crystal, symmetry, system, functional, average electron effective mass [m_0]
SrSnO2, "P21/m, #11", +2.25% shear strain between [001] and [010], DFT (PBE), 0.97